Simulation summary

* TiSi2 (Fddd), off-center H on Si's site, with a the shortest axis and c the longest: r²SCAN (remark: not checked against measurements) formation energy relative to that of H's most stable site (extreme Ti-rich limit, where a native defect costs no energy) 0.91 eV, formation energy relative to that of H's most stable site (extreme Si-rich limit, where a native defect costs no energy) 2.74 eV, formation energy relative to that of H's most stable site (chemical potentials midway between their two extremes) 1.83 eV